MgRh3B4 [P6_3/m, no. 176]; DFT (r2SCAN); computed band gap 0.0 eV
Ge2P2S6 [Pc, no. 7]; DD-RSH-CAM with spin-orbit coupling; computed band gap 3.2 eV
TlPb2Te2Br [I4/mmm, no. 139]; hybrid DFT (HSE06); computed band gap 1.6 eV
TlTaO3 [Pm-3m, no. 221]; hybrid DFT (HSE06); computed band gap 1.5 eV
CaHSeI [C2/m]; r²SCAN+rVV10; computed band gap 3.5 eV
Ba4SnS4F4 [I-42m]; an optimally tuned hybrid with spin-orbit coupling; computed band gap 4.8 eV
Tl3InCl4 [Pmm2, no. 25]; hybrid DFT (HSE06); computed band gap 2.3 eV
BiSBr [P3m1]; r²SCAN+D4; computed band gap 2.0 eV [observed: BiSBr (SbSI type, Pnma): band gap 1.88 eV]
CsRh2BiAs [P4/nmm, no. 129]; DFT (r2SCAN); computed band gap 0.0 eV
PbCuScS3 [C2/m]; DFT (r2SCAN); computed band gap 1.2 eV
Cs2BiH [Cmcm, no. 63]; DFT (r2SCAN); computed band gap 0.7 eV
Ba2NI [P-3m1, no. 164]; QSGW; computed band gap 3.2 eV